Computed values

Cd2Hg2S3Se (P3m1) by DFT (LDA) => bulk modulus 67 GPa
TiHfCN (P4/mmm), (001) in-plane biaxial strain of +1.5% by DFT (LDA) => volume 10.8 Å³/atom
HfNbC2 (P4/mmm) by WC => density of states within about 0.2 eV of the Fermi level 0.305 states/eV per atom, mean Fermi velocity 6.980 10⁵ m/s
MnPd2Sb (P4/mmm), NSP calculation by PW91 (remark: doubtful) => density of states within about 0.4 eV of the Fermi level 1.479 states/eV per atom
TaVSi4 (P2), (001) in-plane biaxial strain of +2% by PET-MAD-S 1.6 (machine-learned potential) => energy relative to the unstrained cell 13.90 meV/atom, mean in-plane stress, positive in tension 7.952 GPa
NbAs2 (niobium diarsenide) (I4/mmm) by vdW-DF-C09 (remark: doubtful) => mean Fermi velocity 8.018 10⁵ m/s
CsKMgSe2 (P-4m2), 1.5 GPa by DFT (PBEsol) => electron effective mass 0.33 m_e
H2CoO2 (P-3m1), -0.8% biaxial strain in the (0001) plane by r2SCAN+rVV10 => spin polarisation near the Fermi level -100 %, largest spin moment on one atom 2.704 μB, energy relative to the unstrained cell 0.420 meV/atom, mean in-plane stress, positive in tension -1.413 GPa
ErTaO2S2 (R-3m) by DFT (PBEsol) => lattice constant a 4.410 Å, lattice constant c 16.05 Å, density 8.187 g/cm³, mean distance to the nearest neighbour 2.263 Å
V7Fe6 (R-3m) by PET-OMat-S (machine-learned potential) => volume 12.2 Å³/atom
nickeline (nickel arsenide) (P63/mmc), 2.5 GPa by DFT (PBEsol) (remark: without LO-TO splitting) => highest zone-center phonon 307 cm-1
AgCuZn2 (P4/mmm), ε_[110] = +4.5%, uniaxial by DFT (r2SCAN) => density of states within about 0.2 eV of the Fermi level 0.242 states/eV per atom, mean Fermi velocity 13.14 10⁵ m/s
Sc2GaN3 (P-3m1) by DFT (LDA) => shear modulus (Hill average) 127.2 GPa, Young's modulus (Hill average) 322.0 GPa, elastic constant C11 447.6 GPa, elastic constant C12 140.3 GPa, elastic constant C13 109.3 GPa
Bi2As2Se3Te3 (Cm) by PET-OMat-S+D3(BJ) (machine-learned potential) => formation energy -0.10 eV/atom
ZrSi2 (zirconium disilicide) (Fddd), (001) in-plane biaxial strain of -3% by DFT (PBEsol) => longest distance from Zr to its first shell of neighbours 2.860 Å, strain normal to the (001) plane 0.829 %
RbOs2S6 (Fd-3m) by PET-OMat-S (machine-learned potential) => bulk modulus 57 GPa